compound; symmetry; method; result
La4CS3; P2/c; r2SCAN; average volume per atom 24.7 Å³/atom
rubidium ytterbium sulfide (RbYbS2); R-3m; r2SCAN+rVV10; "average net Bader charge per Rb atom 0.80 e; average net Bader charge per Yb atom 1.88 e; average net Bader charge per S atom -1.34 e"
Fe(SeO4)Cl; P4/nmm; r2SCAN+U; "nearest-neighbour bond length d(Se–O) 1.64 Å; nearest-neighbour bond length d(Fe–O) 1.99 Å; nearest-neighbour bond length d(Fe–Cl) 2.33 Å"
Y3Au2In9 intermetallic; Immm; r2SCAN; formation energy -0.46 eV atom⁻¹